Computed values

ScV4N5 (scandium vanadium nitride) (P4/mmm, No. 123) by MACE-MPA-0 (machine-learned potential) => C11 68.15 GPa, C12 170.1 GPa, C13 87.49 GPa, C33 230.3 GPa, C44 7.71 GPa
Sc2SeTe2 (P-6m2), neutral Sc interstitial, 35-atom cell by DFT (PBE) (remark: doubtful) => density of states N(E) averaged over approximately EF ± 0.4 eV 0.411 states/eV per atom